Computed values

At the r2SCAN level, an In atom (neighbours O at 2.06, 2.10, 2.14, 2.24, 2.51 and 2.54 Å; nearest metal Zn at 3.13 Å; 4.77 Å from the defect) at an O vacancy (charge +1; the missing O was bonded to 2 Ga and 1 Zn; nearest metals Zn at 1.8 Å, Ga at 1.8 Å, Ga at 2.8 Å, Ga at 3.7 Å and In at 3.9 Å) in low-density amorphous InGaZnO₄ (5.24 g/cm³) (remark: a learned potential made the glass; this form is never the stable one in HSE06) shows an atomic s spin population ρs in the PAW sphere of 0.003 electrons, an atomic p spin population (PAW sphere) of 0.001 electrons and a local d spin magnetization in the PAW sphere of 0.001 electrons.
At the HSE06 on r2SCAN geometries level, a Zn atom (neighbours O at 1.88, 1.92 and 2.03 Å; H at 1.72 Å; nearest metal Zn at 2.69 Å; 1.72 Å from the defect) at an O vacancy holding two H (charge +1; as two H on metals; the missing O was bonded to 4 Zn; nearest metals Zn at 1.8 Å, Zn at 2.1 Å, Zn at 2.5 Å, Zn at 2.8 Å and Ga at 3.4 Å) in amorphous 1:3:6 indium-gallium-zinc oxide (remark: a learned potential made the glass; the structure isn't a minimum in HSE06; this form is never the stable one in HSE06) shows an atomic s spin population ρs in the PAW sphere of -0.006 electrons, an atomic p spin population (PAW sphere) of 0.006 electrons and a local d spin magnetization in the PAW sphere of 0.029 electrons.